Hg4Sb (space group R-3m, #166), at p = 3 GPa by DFT-PBEsol => length of lattice vector a 3.292 Å, c-axis length 36.54 Å, volumetric mass density 13.42 g/cc, mean distance to the closest neighbouring atom 3.060 Å, shortest Sb–neighbor distance in the first coordination shell 3.179 Å, distance from Sb to its farthest first-shell neighbor 3.292 Å
alpha-AlF3 by DFT-PBEsol => length of lattice vector a 4.946 Å, c-axis length 12.51 Å, volumetric mass density 3.157 g/cc, mean distance to the closest neighbouring atom 1.808 Å, shortest Al–neighbor distance in the first coordination shell 1.808 Å, distance from Al to its farthest first-shell neighbor 1.808 Å [experiment: a = 4.92 Å (hexagonal), density = 3.197 g/cm³ (293 K)]
AlBN2 (space group P-6m2, #187) by rVV10 => length of lattice vector a 2.879 Å, c-axis length 7.034 Å, volumetric mass density 2.165 g/cc, mean distance to the closest neighbouring atom 1.662 Å, shortest Al–neighbor distance in the first coordination shell 1.662 Å, distance from Al to its farthest first-shell neighbor 1.662 Å
ordered Sn0.5Ge0.25Si0.25 (space group C222, #21) by DFT-PBEsol => length of lattice vector a 3.010 Å, cell length b 7.621 Å, c-axis length 7.612 Å, volumetric mass density 6.430 g/cc, mean distance to the closest neighbouring atom 2.777 Å